DFT results

V5MnFe4 (#123), (101) surface, film thickness 11.1 Å by r2SCAN meta-GGA (remark: doubtful: this method may have relaxed the cell to another structure than the given one) -> DOS within ~0.2 eV of EF 0.767 states/eV per atom, electron spin polarization in an energy window around EF -12.55 %, largest atomic spin magnetic moment 3.790 μ_B